DFT results

With r2SCAN meta-GGA, we obtain for LiTaS<sub>3</sub> in R3c, no. 161 a volume of 19.2 Å³/atom.
With r2SCAN meta-GGA, we obtain for Na2HgSnS4 in I-4 a Debye temperature derived from elastic moduli of 164.7 K.
With r2SCAN meta-GGA, we obtain for VAu in P4/nmm, no. 129 (at 8 GPa) a lowest ω<sub>opt</sub>(Γ) (< 0 if imaginary) of 114.4 cm^-1.
Calculations on MnBiSbO<sub>6</sub> in P312, no. 149 with HSE06 hybrid DFT yield a bulk elastic modulus of 118 GPa.